First-principles data

DFT-r2SCAN run on MgSn2Br6 (#162) finished: volume = 31.6 Å³/atom